First-principles data

The S_O defect (3-fold site) in monoclinic AgPd2AuO4 in P2/m, #10 (site fraction 1/12) was studied in r2SCAN+D3(BJ)-ATM, where its substitution energy equals 0.56 eV.

Within DFT (r2SCAN), the As_W defect in χ-WCo3 (site fraction 1/6) (remark: doubtful: it includes the strain energy of another functional's geometry) is found to have a substitution energy of 0.52 eV.

The Ni_Pt defect (site 3 of 4) in tetragonal Pt9Pd2Au in P4/mmm, #123 (site fraction 1/36) was studied in MACE-MPA-0 (machine-learned potential), where its substitution energy equals -0.03 eV.

The C_N defect (site 1 of 4) in monoclinic GeSiN2O in Pc, #7 (site fraction 1/16) was studied in PET-OMat-S (machine-learned potential), where its substitution energy equals 3.11 eV.

Within BEEF-vdW, the Se_P defect in chalcopyrite cadmium germanium phosphide (site fraction 1/16) (remark: doubtful: it includes the strain energy of another functional's geometry) is found to have a substitution energy of 0.24 eV.

The Mg_Ga defect (site 1 of 2) in 3R-gallium(II) selenide (site fraction 1/14) was studied in HSE06+D3(BJ), where its substitution energy equals 0.31 eV.

Within DFT (PBEsol), the Pb_Sb defect (11-fold site) in rhombohedral Ti2Ru3Sb2 in R3m, #160 (site fraction 1/14) is found to have a substitution energy of 1.48 eV.

The Y_W defect in δ-tungsten mononitride in P-6m2, #187 (site fraction 1/18) was studied in DFT (PBEsol), where its substitution energy equals -2.70 eV.

Within DFT (LDA), the N_S defect in tetragonal AuAg2S2 in I4/mmm, #139 (site fraction 1/10) (remark: doubtful: it includes the strain energy of another functional's geometry) is found to have a substitution energy of 2.26 eV.

Au substituting for In in wurtzite InAs in P63mc (1 in 18) was studied in optB88-vdW (remark: doubtful: it includes the strain energy of another functional's geometry), where its substitution energy equals 1.57 eV.

Within hybrid DFT (HSE06), Pb substituting for Si in Mg2LaSi2 in P4/mmm (1 in 16) is found to have a substitution energy of 0.85 eV.

Within DFT (PBEsol), the Ga_Si defect (site 1 of 2) in tetragonal SnSiGe2 in P-4m2, #115 (site fraction 1/8) is found to have a substitution energy of 0.01 eV.

Within r2SCAN+SOC, Pd substituting for Cu (site 1 of 2) in Cu6InGa in P-6m2 (1 in 36) (remark: doubtful: it includes the strain energy of another functional's geometry) is found to have a substitution energy of -0.81 eV.

The Cl_Te defect (site 1 of 3) in orthorhombic Ag2SnTe3 in Fdd2, #43 (site fraction 1/12) was studied in r2SCAN+D3(BJ), where its substitution energy equals -0.53 eV.

The Cd_Mg defect in rhombohedral MgLa2GeO6 in R-3, #148 (site fraction 1/4) was studied in DFT (r2SCAN) (remark: doubtful: two programs disagree under PBEsol), where its substitution energy equals 4.56 eV.

Within DFT (PBEsol), the Ta_V defect (site 2 of 3) in monoclinic V3SnO8 in P2, #3 (site fraction 1/6) is found to have a substitution energy of -1.49 eV.

Sb substituting for Ge (site 3 of 3) in SnGe5Te6 in Pm (1 in 10) was studied in SOGGA11 (remark: doubtful: it includes the strain energy of another functional's geometry), where its substitution energy equals 0.43 eV.

Within MACE-MPA-0 (machine-learned potential), the Al_Cd defect in chalcopyrite cadmium tin arsenide (site fraction 1/8) is found to have a substitution energy of -0.16 eV.

Within BLYP, Pb substituting for In in MgRh3In2 in P-3m1 (1 in 12) (remark: doubtful: it includes the strain energy of another functional's geometry) is found to have a substitution energy of 0.88 eV.

Al substituting for B in YRh4B4 in P42/nmc (1 in 16) was studied in DFT (PBEsol), where its substitution energy equals -0.06 eV.

Within WC, the Cd_Ga defect in zinc-blende gallium(III) nitride (site fraction 1/16) (remark: doubtful: it includes the strain energy of another functional's geometry) is found to have a substitution energy of 3.67 eV.

The P_N defect (site 1 of 4) in monoclinic Sr2TaN3 in C2/c, #15 (site fraction 1/12) was studied in hybrid DFT (HSE06) (remark: doubtful), where its substitution energy equals 1.00 eV.

Within DFT (r2SCAN), the Al_Zn defect (site 1 of 2) in monoclinic MgZn2Te3 in P2_1, #4 (site fraction 1/8) is found to have a substitution energy of 1.49 eV.

Within vdW-DF-C09, the Re_Mg defect in antifluorite magnesium germanide in Fm-3m, #225 (site fraction 1/16) (remark: doubtful: it includes the strain energy of another functional's geometry) is found to have a substitution energy of 3.80 eV.